Computed values

According to GGA-PBEsol, orthorhombic intermetallic AuAg₃ (Pmmn) (under uniaxial strain of +1.2% in the [010] direction) has a density of states within about 0.2 eV of the Fermi energy of 0.239 states/eV per atom and a uniaxial tensile stress (negative in compression) of 1.647 GPa.
At the r²SCAN level, tetragonal Ta₄BC (I422) shows a formation energy per atom of -0.38 eV atom⁻¹.